r²SCAN gives a (001)-oriented surface of YP in Fm-3m (t<sub>film</sub> = 22.4 Å) an electron work function of 4.15 eV. GGA-PBE predicts that a (010)-oriented slab of TiMo (slab thickness ca. 12 Å, Miller indices {110} referred to the underlying cubic lattice) has an electron work function of 4.56 eV. r²SCAN gives a (110)-oriented surface of LaOBiTe<sub>2</sub> in P4/nmm (t<sub>film</sub> = 6.4 Å) an electron work function of 3.52 eV. GGA-PBE predicts that a (11-20)-oriented surface of ordered PbSe<sub>0.5</sub>Te<sub>0.5</sub> in R-3m (t<sub>film</sub> = 6.8 Å) has an electron work function of 4.42 eV.